Calculated properties

Y-doped ferroelectric HfO2 (Pca21, 12.5% cation substitution, 3.12% of O sites vacant for charge compensation) with dopants filling adjacent (001) cation planes one after another, fully relaxed Hf28Y4O62 supercell by r2SCAN+rVV10 (remark: a more distorted form of the stress-free polar phase is lower) → mean Bader charge of O -1.38 e